Simulation summary

bare Co(0001) surface, reaction [C2H5O]* + MoCl5 → Cl* + [C2H5O]MoCl4* at a full inhibitor layer of ethanol (bound by EtOH → C2H5O* + ½ H2; 5.4 per nm²), A = 1.47 nm² per cell by r2SCAN+rVV10 -> Bader charge of the reacting Co atom at the transition state 0.15 e, Bader charge of the reacting O atom at the transition state -1.17 e, Bader charge of the reacting Mo atom at the transition state 1.27 e, Bader charge of the reacting Cl atom at the transition state -0.57 e
clean TiN(100), reaction Co(CO)3(NO) → Co(CO)3* + NO*, A = 1.16 nm² per cell by r2SCAN+rVV10 (remark: the saddle may be that of another motion) -> Bader charge of the reacting Co atom at the transition state 0.44 e, Bader charge of the reacting N atom at the transition state -0.23 e